Formula, System, Functional, Remark, "r‡(Si–Si), breaking bond [angstrom]", "ν_imag of the transition state (magnitude, slab frozen) [cm⁻¹]", net Bader charge of the adsorbate at the transition state [e], E_ZPE(TS) − E_ZPE(IS) [eV]
reaction Si2H6* → 2 SiH3* on Si-terminated CoSi2(111) precovered with 3.4 acac per nm², "1.49 nm² cell, acac: acetylacetonate", rev-vdW-DF2, "the layer has a lower arrangement that the search missed; the barrier may be too high, as the path starts above the reactants' lowest state; the surface itself rearranges; the layer rearranges into a higher form than its reference, and a lower one may exist; the barrier may be too low, as DFT didn't follow the whole path", 2.81, 202, -0.30, -0.08
Si₂H₆* → 2 SiH₃* on mixed Co/Si-terminated CoSi(100) with 3.4 CO/nm² preadsorbed, 1.17 nm² cell, rev-vdW-DF2, -, 3.43, 151, 0.30, 0.01